Li2GeSe2Te (space group Imm2), -1.5% biaxial strain in the (001) plane by DFT-PBEsol → energy difference ΔE with respect to the unstrained lattice 1.405 meV/atom, mean biaxial stress (tension positive) -0.601 GPa
PdSrO3 (space group C2/m), biaxially strained by +2% in the (010) plane by PET-OMAD-S (machine-learned potential) → energy difference ΔE with respect to the unstrained lattice 7.174 meV/atom, mean biaxial stress (tension positive) 4.154 GPa